Calculated properties

At the rev-vdW-DF2 level, Al(CH<sub>2</sub>CHCH<sub>2</sub>)(CH<sub>3</sub>)<sub>2</sub>* → Al(CH<sub>2</sub>CHCH<sub>2</sub>)(CH<sub>3</sub>)* + CH<sub>3</sub>* on Al-terminated Ni<sub>2</sub>Al<sub>3</sub>(10-11) (remark: this method puts whole depositions too far uphill) shows a ΔE<sub>rxn</sub> (species adsorbed separately) of -0.33 eV.
According to rev-vdW-DF2, the reaction Al(CH3CH(CH2)CH3)2(acac)* → Al(CH3CH(CH2)CH3)(acac)* + CH3CH(CH2)CH3* on Al-terminated NiAl(100) (acac: acetylacetonate) (remark: this method puts whole depositions too far uphill) has a ΔE<sub>rxn</sub> (species adsorbed separately) of -0.68 eV.
According to optB88-vdW//rev-vdW-DF2, SiHF<sub>2</sub>(ads) → SiHF(ads) + F(ads) on CoSi<sub>2</sub>(110) with mixed Co/Si termination (remark: not checked against measurements) has a ΔE<sub>rxn</sub> (species adsorbed separately) of 0.33 eV.
According to optB88-vdW//rev-vdW-DF2, the bond scission of adsorbed SiHCl<sub>3</sub> that gives SiHCl<sub>2</sub>* and Cl* on rhodium (100) (remark: not checked against measurements) has a ΔE<sub>rxn</sub> (species adsorbed separately) of -1.89 eV.